{"compound": "Cr2CoBaO8", "space_group": "C2/m", "method": "r2SCAN+U", "electrons per atom (filled shells, Ba 5p)": 5.9, "band centre from the valence band top (filled shells, Ba 5p) [eV]": -11.08, "electrons per atom (filled shells, Co 3d)": 7.1, "band centre from the valence band top (filled shells, Co 3d) [eV]": -2.69, "electrons per atom (filled shells, Cr 3d)": 3.9, "band centre from the valence band top (filled shells, Cr 3d) [eV]": -4.52}
{"compound": "KCs2BP2", "space_group": "C2/m", "method": "r2SCAN+rVV10", "electrons per atom (filled shells, Cs 5p)": 6.0, "band centre from the valence band top (filled shells, Cs 5p) [eV]": -8.99, "electrons per atom (filled shells, K 3p)": 6.0, "band centre from the valence band top (filled shells, K 3p) [eV]": -14.35, "electrons per atom (filled shells, B 2p)": 2.5, "electrons per atom (filled shells, P 3p)": 4.2}
{"compound": "K3Y2PuS6", "space_group": "C2/m", "method": "r2SCAN+rVV10", "electrons per atom (filled shells, S 3p)": 4.9, "band centre from the valence band top (filled shells, S 3p) [eV]": -2.78}
{"compound": "Sn9Ag2Ba3", "space_group": "Immm", "method": "DFT-r2SCAN", "electrons per atom (filled shells, Ba 5p)": 6.0, "band centre from the Fermi level (filled shells, Ba 5p) [eV]": -14.47, "electrons per atom (filled shells, Ag 4d)": 9.8, "band centre from the Fermi level (filled shells, Ag 4d) [eV]": -5.12, "electrons per atom (filled shells, Sn 5s)": 1.6, "band centre from the Fermi level (filled shells, Sn 5s) [eV]": -7.28}
{"compound": "B2 OsSi", "method": "DFT-r2SCAN", "electrons per atom (filled shells, Os 5d)": 7.3, "band centre from the Fermi level (filled shells, Os 5d) [eV]": -3.92, "electrons per atom (filled shells, Si 3p)": 2.6, "band centre from the Fermi level (filled shells, Si 3p) [eV]": -6.08}
{"compound": "TaLa2N3", "space_group": "C2/c", "method": "DFT-r2SCAN", "electrons per atom (filled shells, La 5d)": 1.6, "band centre from the Fermi level (filled shells, La 5d) [eV]": -3.25, "electrons per atom (filled shells, La 4f)": 0.2, "band centre from the Fermi level (filled shells, La 4f) [eV]": -2.75, "electrons per atom (filled shells, Ta 5d)": 3.0, "band centre from the Fermi level (filled shells, Ta 5d) [eV]": -4.02}
{"compound": "BaCa2V2O8", "space_group": "R-3m", "method": "DFT-r2SCAN", "electrons per atom (filled shells, Ba 5p)": 5.9, "band centre from the valence band top (filled shells, Ba 5p) [eV]": -9.52, "electrons per atom (filled shells, V 3d)": 3.0, "band centre from the valence band top (filled shells, V 3d) [eV]": -2.85, "electrons per atom (filled shells, O 2p)": 5.0, "band centre from the valence band top (filled shells, O 2p) [eV]": -1.79}
{"compound": "Ga3Ni2Gd", "space_group": "P6/mmm", "method": "DFT-r2SCAN", "electrons per atom (filled shells, Gd 5d)": 2.2, "band centre from the Fermi level (filled shells, Gd 5d) [eV]": -2.47, "electrons per atom (filled shells, Gd 4f)": 7.0, "band centre from the Fermi level (filled shells, Gd 4f) [eV]": -5.09, "electrons per atom (filled shells, Ni 3d)": 8.9, "band centre from the Fermi level (filled shells, Ni 3d) [eV]": -1.87}
{"compound": "Cu2Cr2As3O", "space_group": "P4/nmm", "method": "r2SCAN+rVV10", "electrons per atom (filled shells, Cr 3d)": 4.7, "band centre from the Fermi level (filled shells, Cr 3d) [eV]": -2.33, "electrons per atom (filled shells, Cu 3d)": 9.7, "band centre from the Fermi level (filled shells, Cu 3d) [eV]": -3.42, "electrons per atom (filled shells, As 4s)": 1.8, "band centre from the Fermi level (filled shells, As 4s) [eV]": -11.09}
{"compound": "Zn2Rh7La3", "space_group": "R-3m", "method": "DFT-r2SCAN", "electrons per atom (filled shells, Zn 3d)": 9.9, "band centre from the Fermi level (filled shells, Zn 3d) [eV]": -7.29}
{"compound": "In2Rh3Ba3", "space_group": "Pnma", "method": "DFT-r2SCAN", "electrons per atom (filled shells, Ba 5p)": 5.9, "band centre from the Fermi level (filled shells, Ba 5p) [eV]": -13.73, "electrons per atom (filled shells, Rh 4d)": 8.8, "band centre from the Fermi level (filled shells, Rh 4d) [eV]": -1.67, "electrons per atom (filled shells, In 5s)": 1.4, "band centre from the Fermi level (filled shells, In 5s) [eV]": -5.65}
{"compound": "TaC10N2H10Cl4", "space_group": "C2/m", "method": "r2SCAN+rVV10", "electrons per atom (filled shells, C 2p)": 2.5, "band centre from the valence band top (filled shells, C 2p) [eV]": -5.98, "electrons per atom (filled shells, Cl 3p)": 5.4, "band centre from the valence band top (filled shells, Cl 3p) [eV]": -4.11}
{"compound": "P2Te", "space_group": "C2/m", "method": "r2SCAN+rVV10", "electrons per atom (filled shells, P 3p)": 3.3, "band centre from the Fermi level (filled shells, P 3p) [eV]": -4.17, "electrons per atom (filled shells, Te 5s)": 1.9, "band centre from the Fermi level (filled shells, Te 5s) [eV]": -10.85, "electrons per atom (filled shells, Te 5p)": 4.0, "band centre from the Fermi level (filled shells, Te 5p) [eV]": -2.45}
{"compound": "NH4CuPO4·H2O", "space_group": "P21/c", "method": "r2SCAN+U+rVV10", "electrons per atom (filled shells, N 2p)": 4.3, "band centre from the valence band top (filled shells, N 2p) [eV]": -6.82, "electrons per atom (filled shells, H 1s)": 0.4, "band centre from the valence band top (filled shells, H 1s) [eV]": -7.13, "electrons per atom (filled shells, Cu 3d)": 9.2, "band centre from the valence band top (filled shells, Cu 3d) [eV]": -3.06}
{"compound": "Ba2UO10P2", "space_group": "C2/m", "method": "DFT-r2SCAN", "electrons per atom (filled shells, P 3p)": 1.1, "band centre from the valence band top (filled shells, P 3p) [eV]": -4.59, "electrons per atom (filled shells, O 2p)": 4.9, "band centre from the valence band top (filled shells, O 2p) [eV]": -2.38}
{"compound": "BaZn2Ga", "space_group": "R-3m", "method": "DFT-r2SCAN", "electrons per atom (filled shells, Ba 5p)": 6.0, "band centre from the Fermi level (filled shells, Ba 5p) [eV]": -14.08, "electrons per atom (filled shells, Zn 3d)": 10, "band centre from the Fermi level (filled shells, Zn 3d) [eV]": -7.68, "electrons per atom (filled shells, Ga 4s)": 1.6, "band centre from the Fermi level (filled shells, Ga 4s) [eV]": -6.68}
{"compound": "Ba2Ir3PtSb4", "space_group": "P-4m2", "method": "DFT-r2SCAN", "electrons per atom (filled shells, Sb 5s)": 1.7, "band centre from the Fermi level (filled shells, Sb 5s) [eV]": -10.00, "electrons per atom (filled shells, Sb 5p)": 3.5, "band centre from the Fermi level (filled shells, Sb 5p) [eV]": -3.82}
{"compound": "Mo2NbO6", "space_group": "P42nm", "method": "r2SCAN+U", "electrons per atom (filled shells, Nb 4d)": 2.5, "band centre from the valence band top (filled shells, Nb 4d) [eV]": -5.53, "electrons per atom (filled shells, Mo 4d)": 3.9, "band centre from the valence band top (filled shells, Mo 4d) [eV]": -3.53, "electrons per atom (filled shells, O 2p)": 4.9, "band centre from the valence band top (filled shells, O 2p) [eV]": -4.36}
{"compound": "SbS6IF6", "space_group": "P2/c", "method": "r2SCAN+rVV10", "electrons per atom (filled shells, Sb 5s)": 0.6, "band centre from the valence band top (filled shells, Sb 5s) [eV]": -9.19, "electrons per atom (filled shells, Sb 5p)": 0.8, "band centre from the valence band top (filled shells, Sb 5p) [eV]": -6.00, "electrons per atom (filled shells, S 3p)": 3.7, "band centre from the valence band top (filled shells, S 3p) [eV]": -3.40}
{"compound": "C8H7CdFO6", "space_group": "P-1", "method": "r2SCAN+rVV10", "electrons per atom (filled shells, Cd 4d)": 10, "band centre from the valence band top (filled shells, Cd 4d) [eV]": -6.10, "electrons per atom (filled shells, H 1s)": 0.5, "band centre from the valence band top (filled shells, H 1s) [eV]": -6.11, "electrons per atom (filled shells, C 2p)": 2.5, "band centre from the valence band top (filled shells, C 2p) [eV]": -4.75}
{"compound": "CrMnS4", "space_group": "P2/m", "method": "r2SCAN+rVV10", "electrons per atom (filled shells, Mn 3d)": 5.3, "band centre from the Fermi level (filled shells, Mn 3d) [eV]": -3.42, "electrons per atom (filled shells, Cr 3d)": 4.8, "band centre from the Fermi level (filled shells, Cr 3d) [eV]": -2.30, "electrons per atom (filled shells, S 3p)": 4.5, "band centre from the Fermi level (filled shells, S 3p) [eV]": -3.04}
{"compound": "FeMnScSi2", "space_group": "I-4m2", "method": "DFT-r2SCAN", "electrons per atom (filled shells, Sc 3d)": 2.0, "band centre from the Fermi level (filled shells, Sc 3d) [eV]": -2.23, "electrons per atom (filled shells, Mn 3d)": 5.9, "band centre from the Fermi level (filled shells, Mn 3d) [eV]": -2.44, "electrons per atom (filled shells, Fe 3d)": 6.9, "band centre from the Fermi level (filled shells, Fe 3d) [eV]": -2.43}
{"compound": "Ga3Au2Y2", "space_group": "C2/m", "method": "DFT-r2SCAN", "electrons per atom (filled shells, Y 4d)": 2.1, "band centre from the Fermi level (filled shells, Y 4d) [eV]": -2.38, "electrons per atom (filled shells, Au 5d)": 9.5, "band centre from the Fermi level (filled shells, Au 5d) [eV]": -5.26, "electrons per atom (filled shells, Ga 4s)": 1.1, "band centre from the Fermi level (filled shells, Ga 4s) [eV]": -6.90}
{"compound": "Mg14YLa", "space_group": "P-6m2", "method": "DFT-r2SCAN", "electrons per atom (filled shells, La 5d)": 3.7, "band centre from the Fermi level (filled shells, La 5d) [eV]": -1.32, "electrons per atom (filled shells, La 4f)": 0.1, "band centre from the Fermi level (filled shells, La 4f) [eV]": -0.88, "electrons per atom (filled shells, Y 4d)": 3.0, "band centre from the Fermi level (filled shells, Y 4d) [eV]": -1.29}
{"compound": "Al4Pt3Y2Si", "space_group": "P-4m2", "method": "DFT-r2SCAN", "electrons per atom (filled shells, Si 3p)": 2.9, "band centre from the Fermi level (filled shells, Si 3p) [eV]": -4.05}
{"compound": "La2TiIr3P4", "space_group": "P-4m2", "method": "DFT-r2SCAN", "electrons per atom (filled shells, Ir 5d)": 8.0, "band centre from the Fermi level (filled shells, Ir 5d) [eV]": -3.42, "electrons per atom (filled shells, P 3p)": 3.5, "band centre from the Fermi level (filled shells, P 3p) [eV]": -4.67}
{"compound": "K3NpO4(OH)2·2H2O", "space_group": "P21/c", "method": "DFT-r2SCAN", "electrons per atom (filled shells, K 3p)": 6.0, "band centre from the valence band top (filled shells, K 3p) [eV]": -11.63, "electrons per atom (filled shells, Np 6d)": 1.8, "band centre from the valence band top (filled shells, Np 6d) [eV]": -2.92, "electrons per atom (filled shells, Np 5f)": 3.6, "band centre from the valence band top (filled shells, Np 5f) [eV]": -1.63}
{"compound": "PaIO6", "space_group": "R-3", "method": "DFT-r2SCAN", "electrons per atom (filled shells, O 2p)": 4.7, "band centre from the valence band top (filled shells, O 2p) [eV]": -2.07}
{"compound": "C38H34Br2P2Pd", "space_group": "P-1", "method": "r2SCAN+rVV10", "electrons per atom (filled shells, Br 4p)": 5.5, "band centre from the valence band top (filled shells, Br 4p) [eV]": -1.36}
{"compound": "Eu2YTaO6", "space_group": "P21/c", "method": "DFT-r2SCAN", "electrons per atom (filled shells, Eu 5d)": 0.8, "band centre from the valence band top (filled shells, Eu 5d) [eV]": -5.85, "electrons per atom (filled shells, Eu 4f)": 6.9, "band centre from the valence band top (filled shells, Eu 4f) [eV]": -0.08, "electrons per atom (filled shells, Y 4d)": 1.2, "band centre from the valence band top (filled shells, Y 4d) [eV]": -6.09}
{"compound": "SnRh3La2Ge4", "space_group": "P-4m2", "method": "DFT-r2SCAN", "electrons per atom (filled shells, Ge 4p)": 2.7, "band centre from the Fermi level (filled shells, Ge 4p) [eV]": -3.29}
{"compound": "SnGa2Pd7", "space_group": "I4/mmm", "method": "DFT-r2SCAN", "electrons per atom (filled shells, Sn 5s)": 1.4, "band centre from the Fermi level (filled shells, Sn 5s) [eV]": -7.88, "electrons per atom (filled shells, Sn 5p)": 2.4, "band centre from the Fermi level (filled shells, Sn 5p) [eV]": -4.20}